Calculated properties

Calculations on CaLaRu6B4 in Pmmm with r²SCAN yield an average Ca Bader charge of 1.33 e, an average La Bader charge of 1.41 e, an average Ru Bader charge of -0.25 e and an average B Bader charge of -0.31 e.
With r²SCAN, we obtain for tetragonal Al1 Au2 Ba1 Ga1 in P4/nmm a mean Bader basin volume V<sub>Bader</sub> of Ba of 25.2 Å³, a mean Bader basin volume V<sub>Bader</sub> of Au of 30.2 Å³, a mean Bader basin volume V<sub>Bader</sub> of Ga of 18.1 Å³ and a mean Bader basin volume V<sub>Bader</sub> of Al of 10.3 Å³.
With r²SCAN, we obtain for Hf2PbC in P63/mmc a C<sub>abs</sub>/V of a small sphere in water (400–700 nm) of 15 μm²/μm³ and a C<sub>abs</sub>/V of a small sphere in water (700–1350 nm) of 6.5 μm²/μm³.
Calculations on La3PdAg3 in Imm2 with r²SCAN yield a (ρλ)_max (worst transport axis) of 21.6 ×10⁻¹⁶ Ω m².